DFT results

Compound & Space group & Case & Functional & Remark & Result \\
\hline
zirconium-doped wurtzite AlN (6.25% of the cation sites) with 2.08% compensating cation vacancies & - & (0001) film at -1% biaxial strain, one quasi-random Al44Zr3N48 cell & r2SCAN+rVV10 & - & mean basal-plane Born effective charge of Al (⊥ c) 2.56 e; mean BEC of Al along c 2.72 e; mean basal-plane Born effective charge of Zr (⊥ c) 3.74 e; mean BEC of Zr along c 4.21 e; mean basal-plane Born effective charge of N (⊥ c) -2.58 e; mean BEC of N along c -2.75 e \\
Au3Cd5 & I4/mcm & r2SCAN structure & PBEsol + Boltzmann transport with a constant mean free path & the same calculation in r2SCAN missed its lab check & 1/(e·abs(mean R$_{H}$)) at 295 K 1.20 ×10²² cm⁻³; μ$_{H}$(295 K) per nm of mean free path 2.30 cm²/(V s) \\
PF$_{3}$ adlayer on the Rh(111) surface & - & 1.01 nm² cell & r2SCAN+rVV10//rev-vdW-DF2 & the slab's lower magnetic state isn't used & average adsorption energy per adsorbate at a coverage of 1.0 nm⁻² (negative if bound) -2.27 eV; average adsorption energy per adsorbate at a coverage of 2.0 nm⁻² (negative if bound) -2.29 eV; average adsorption energy per adsorbate at a coverage of 3.0 nm⁻² (negative if bound) -2.31 eV; average adsorption energy per adsorbate at a coverage of 4.0 nm⁻² (negative if bound) -2.33 eV; average adsorption energy per adsorbate at a coverage of 5.0 nm⁻² (negative if bound) -2.18 eV; average adsorption energy per adsorbate at a coverage of 6.0 nm⁻² (negative if bound) -2.00 eV \\
β-Ga$_{2}$O$_{3}$ & C2/m & germanium dopant on a gallium site next to a gallium vacancy, charge 0, spin 1, on the Ga site with 4 O at a mean 1.84 Å and the Ga site with 4 O at a mean 1.84 Å, about C2h symmetry, nucleus: Ge with 6 O at 1.90 to 1.93 Å, part of the defect, 3.72 Å from the atom with the most spin & HSE06 hybrid DFT & - & e²qQ/h of ⁷³Ge -14.0 MHz; η$_{Q}$ 0.73; spin-up minus spin-down electron count in the atom's Voronoi cell 0.000 electrons \\
(2×2)-O_fcc/Ir(111) at θ_O = 0.25 & - & S atom (bonded to C, and to Ir of the surface) of intact adsorbed COS, coverage 0.98 per nm² & PBEsol ΔSCF on r2SCAN+rVV10 geometries & its lab check passed, but had no case like this; at best metastable, as a reacted form is lower & binding energy of the S 2p3/2 photoemission line (zero at the Fermi level, calibrated using one measured line) 161.38 eV \\
the bcc W(110) / 12.3 Cl atoms per nm² / bcc W(110) junction & - & listed from the bottom up, close-packed rows parallel & LAK + Landauer transport & the same calculation in r2SCAN missed its lab check on sharp joins of pure metals; an idealized interface; a lower structure may exist & RA 128 fΩ m²; mean electron reflection probability 98.9 %; Landauer–Büttiker conductance per unit area 0.007710 ×10¹⁵ S/m² \\
gas-phase reaction SbCl3(OH2) → SbCl3 + H2O & - & - & a collision-limit estimate on r2SCAN-D4//PBE0-D3(BJ) & not checked against measurements; a ligand is only loosely held & log10(k∞,max/s⁻¹) at 200 °C 12.9 \\
amorphous 1:4:1 indium-gallium-zinc oxide & - & O atom (bonded to 2 Ga and 1 Zn at 1.83 to 2.07 Å), defect-free, quenched sample 1 & r2SCAN meta-GGA & such values missed their lab check; a learned potential made the glass & electric quadrupole coupling constant C_Q of the O-17 nucleus 4.77 MHz; asymmetry parameter η of the electric field gradient tensor 0.86 \\
one HF molecule on free-standing monolayer 1H-WS2 with two S vacancies, one in each face and as close as they can be & - & in its physisorption well & r2SCAN+rVV10 & the molecule can also react with the sheet & calculated E$_{LUMO}$ − E$_{HOMO}$ at Γ (79 sheet atoms per periodic cell) 1.34 eV \\
an isolated pair of neutral F and Se atoms & - & lowest electronic state found, classical scattering by the repulsive part of the potential, by centre-of-mass energy & scalar-relativistic PBE0 & not checked against measurements & transport cross-section σ$_{tr}$ at E = 100 eV 2.58 Å²; transport cross-section σ$_{tr}$ at E = 300 eV 1.58 Å²; transport cross-section σ$_{tr}$ at E = 1000 eV 0.753 Å²; transport cross-section σ$_{tr}$ at E = 3000 eV 0.339 Å² \\
substitutional Zr on the W site in freestanding 2H-WSe$_{2}$ monolayer & - & - & HSE06 hybrid DFT & a lower bound, as the guest's own compounds aren't counted; not checked against measurements & neutral defect formation energy under W-rich conditions, with μ_Zr referenced to hcp Zr -0.98 eV; neutral defect formation energy under Se-rich conditions, with μ_Zr referenced to hcp Zr -2.92 eV \\
hexagonal Ru & P6$_{3}$/mmc & substitutional W solute on the Ru site at the (0001) growth fault (I1) & RPBE on r2SCAN geometries & not checked against measurements; the reference site may not be converged & segregation energy at the site closest to the fault plane (negative = bound) -0.048 eV \\